## HCl(ad) → Cl(ad) + H(ad) on the Si-terminated Mo3Si(110) slab pre-dosed with 11.8 N per nm², simulation cell of 1.35 nm² in the surface plane
r²SCAN+rVV10//rev-vdW-DF2 results
remark: the same calculation in rev-vdW-DF2 missed its lab check on clean surfaces' barriers; the surface itself rearranges; the layer rearranges into a lower form than its reference; an adsorbed state may be short-lived; the layer has a lower arrangement that the search missed; counts from the reactant's rearranged layer; the top may be too high, as its layer is in a higher form than the reactant's; may include a further rebuilding of the surface; the barrier may be far too high, as the top wasn't joined to the reactant; no saddle, as the path falls straight to the products
barrier along the proposed path, relative to the adsorbed reactant: 0.40 eV

## α-cristobalite SiO2(101) surface with 4.9 single silanol groups per nm², band of the C-C stretch of CH3 bonded to C (mixed with the rock of CH3 bonded to C; the lower in wavenumber of 2 such; 3 modes per cell) at the reacting site after the step O-H* + Hf(OEt)4 → O-Hf(OEt)3* + EtOH, lateral cell size 1.6 nm²
rev-vdW-DF2 results
remark: such values missed their lab check in r2SCAN+rVV10; the product may have lower forms
ω_harm (intensity-weighted mean): 900 cm^-1

## amorphous TiO2 network, reaction Ti-O + H2S → Ti-SH + H-O of one molecule with one Ti-O bond, one representative bond, d(Ti–O) = 1.96 Å, forming ∠Ti–O–Ti = 99° and 102°, attacked Ti bound to 6 O, leaving O to 3 Ti
r²SCAN+rVV10 results
remark: this method missed its lab check on reaction energies; a learned potential made the glass; other bonds change too; the search is unsure in glasses with a metal; the attacked bond doesn't fully break
ΔrG at 25 °C and gas partial pressures of 1 bar each: 3.06 eV
ΔrG at 400 °C and gas partial pressures of 1 bar each: 3.77 eV
ΔrG at 900 °C and gas partial pressures of 1 bar each: 4.68 eV

## amorphous multicomponent oxide with In, Ga and Zn cations in a mole ratio of 1:4:1, In atom (bonded to 6 O; 2.52 Å from the defect) at interstitial H (charge +1; as a hydroxyl; nearest metals Ga at 2.3 Å, In at 2.5 Å, In at 2.5 Å, Ga at 2.6 Å and Ga at 2.8 Å)
LAK on r²SCAN geometries results
remark: such values missed their lab check, which had only other elements; a learned potential made the glass
QCC C_Q for In-115: -125 MHz

## CoSi2 (Fm-3m), randomly placed Cl atoms on Co sites, 2.9 per 100 lattice sites, or 9% of the Co sites, atoms at rest, averaged over directions
LDA + Kubo-Greenwood on PBEsol geometries results
remark: many defects may have changed form on relaxing
ρ0: 77.9 uOhm cm
concentration-normalised residual resistivity of the defects: 27 μΩ cm per % of sites

## amorphous indium silicon oxide (In:Si = 5:1 in atomic ratio) with interstitial hydrogen, mean value over the sites
HSE results
remark: a learned potential made the glass; not checked against measurements; the RPA puts such levels lower in energy; some of its traps are shallow in r2SCAN, and may ionise in a larger cell
(1+/1−) transition level below the conduction band: -0.73 eV
depth of the ε(+1/-1) transition level below the CBM, after any downhill hop at each charge: -0.80 eV

## bare TiN(100), Cl atom (bonded to Si, and to Ti of the surface; Cl-Si 2.17 Å, Cl-surface Ti 2.71 Å) of intact adsorbed SiMeCl3, coverage 0.86 per nm²
RPBE ΔSCF on r²SCAN+rVV10 geometries results
remark: not checked against measurements; at best metastable, as a reacted form is lower
core-level Cl 2p3/2 binding-energy shift (relative to Cl bonded to Si in gaseous SiMeCl3, after adding the adsorbate-free surface's work function): -3.52 eV

## m-HfO2, Nb on the Hf site adjacent to Lu on the Hf site, charge +1, spin 1/2, about C1 symmetry, nucleus: O with 2 Hf at 2.14 to 2.16 Å and 1 Lu at 2.33 Å, with the most spin
DD-PBE0 on HSE06 geometries results
isotropic hyperfine interaction with the oxygen-17 nucleus: -41.5 MHz
anisotropic ¹⁷O hyperfine coupling constant b (A∥ = a + 2b): -117 MHz
¹⁷O CQ: -14.0 MHz
net unpaired spin inside the atomic Voronoi polyhedron: 0.784 electrons

## lone Ta adatom on 3% biaxially compressed Cu(110)
r²SCAN+rVV10 results
remark: this method missed its lab check on metal adatoms; one such structure, met by chance
adsorption energy from the isolated gas-phase atom, surface-incorporated or rearranged configuration: -5.972 eV

## Al2O3-covered Si(001), O atom (bonded to 3 Al at 1.77 to 1.94 Å; 5.1 Å from the defect's centre; 2.7 Å into the amorphous Al2O3 from the interface) at an O vacancy (charge 0; 4.3 Å into the amorphous Al2O3 from the interface) in a stack
HSE06 ΔSCF results
remark: atoms' shifts narrowly missed their lab check; one small model of the interface
O 1s CLS vs. the same atom with the defect absent: 0.02 eV

## 4H-SiC (P63mc), Mg on the Si site adjacent to Ge on the Si site, Si_h–Si_k site pair, M(q = -1) = 1 μ_B, M(q = -2) = 0 μ_B
r²SCAN results
remark: the pair isn't bound at some charges; such energies were too low in their lab check
vertical emission energy for radiative electron capture at charge state -1: 1.36 eV
E_opt (vertical), electron photoionization to the conduction band from charge -2: 1.90 eV
vertical emission energy for radiative hole capture at charge state -2: 0.71 eV
Franck-Condon photoionization energy for hole release from charge -1: 1.24 eV

## (2×2)-O/Ru(0001) (0.25 ML, hcp hollow), C atom (bonded to 2 H, N and C) of intact adsorbed HNEtMe, surface concentration Γ = 0.99 nm⁻²
PBEsol ΔSCF on r²SCAN+rVV10 geometries results
remark: its lab check passed, but had no case like this
C 1s core-level binding energy relative to EF (calibrated against one experimental peak): 285.37 eV

## Cu(cyclo[CH2CH2CHCHCH2CHCHCH])(hfac) adsorbed on Al/Cu-terminated θ-CuAl2(101), hfac: hexafluoroacetylacetonate
rev-vdW-DF2 results
remark: a bond is so stretched that an adsorbate may be little more than its pieces
minimum Cu(ads)-Cu(surf) bond distance: 2.45 Å
nearest-neighbour Cu_ads–Al_surf distance: 2.56 Å
nearest-neighbour C_ads–Al_surf distance: 2.08 Å
nearest-neighbour O_ads–Al_surf distance: 1.76 Å
nearest-neighbour C_ads–Cu_surf distance: 2.04 Å
largest C-C bond length inside the adsorbate: 1.54 Å

## interstitial H in amorphous In-Ga-Zn oxide (In:Ga:Zn = 2:2:1), 168-atom sample no. 7, Fermi level at the conduction band minimum, against ½H2
DD-PBE0 results
remark: a learned potential made the glass; the activation energy is too high, to judge by measurements
combined formation (lowest) and long-range migration energy, E_f + Eb, in the +1 charge state: 0.53 eV

## gaseous AlH2(nBu), name: butyldihydridoaluminium
G0W0@ωB97X-D3(BJ)//ωB97X-D3(BJ) results
remark: not checked against measurements
electron binding energy of occupied level 2, numbered downward from the highest with degenerate levels taken together: 10.8 eV
electron binding energy of occupied level 3, numbered downward from the highest with degenerate levels taken together: 12.0 eV
electron binding energy of occupied level 4, numbered downward from the highest with degenerate levels taken together: 12.6 eV
electron binding energy of occupied level 5, numbered downward from the highest with degenerate levels taken together: 13.4 eV
electron binding energy of occupied level 6, numbered downward from the highest with degenerate levels taken together: 14.4 eV
electron binding energy of occupied level 7, numbered downward from the highest with degenerate levels taken together: 14.8 eV

## wurtzite GaN (P63mc), vacant Ga site adjacent to F on the N site, lowest formation energy configuration for each q
DD-r²SCAN results
remark: not checked against measurements
relaxation volume of the defect with charge 0: 4.4 Å^3
slope of the defect formation energy versus biaxial strain in the (001) plane (tensile positive) for charge state 0: -87 meV/%
strain derivative of the defect formation energy for uniaxial stress along [100] (tensile strain positive), charge state 0, minimum over defect orientations: -41 meV/%
strain sensitivity of the defect formation energy under [100] uniaxial tensile stress, signed maximum over orientations (q = 0): -11 meV/%